DFT results

Crystal & Symmetry & System & Functional & QTAIM charge of the Te atom with the defect in the 0 charge state [e] \\
\hline
ordered GeSe0.25S0.75 & P-1, No. 2 & point defect Te_Se, ordered alloy & r²SCAN+rVV10 & -0.38 \\